DFT results

Formula  Symmetry  Case  Functional  Remark  Result
phosphonium bromide  P4/nmm, #129  -  MACE-MPA-0+D3(BJ) (machine-learned potential)  -  volume per atom 13.3 Å3/atom
GePb5C2  R3m  -  DFT-HSE06  -  theoretical energy gap 0.00 eV
La1 Lu1 O6 Y2  Pm, #6  -1% uniaxial strain along [100]  PET-OMAD-S (machine-learned potential)  doubtful: it relaxed to a cell whose proportions differ from the given one's by over 8%  ΔE vs. the undeformed cell 0.394 meV atom⁻¹; σ_uniaxial (tensile > 0) -0.804 GPa
Ge2 Ta1 Ti1  P2/m, #10  -  PET-OMat-S (machine-learned potential)  -  volume per atom 16.7 Å3/atom
Mg6 S5 Te1  Cm, #8  -  DFT-PBEsol  -  volume per atom 24.1 Å3/atom
Hf3ScTi4Sb4  I4mm  -  r2SCAN+SOC  -  D(E) averaged from about 0.4 eV below to about 0.4 eV above EF 0.608 states/eV per atom
Hf1 Ni2 P2  I4/mmm, #139  -  HSEsol  without LO-TO splitting  maximum zone-center phonon frequency (no LO-TO splitting) 522 cm⁻¹
I4 In1 Na2 Tl1  P2/m, #10  -  r2SCAN+rVV10  doubtful  electron band mass 0.49 m0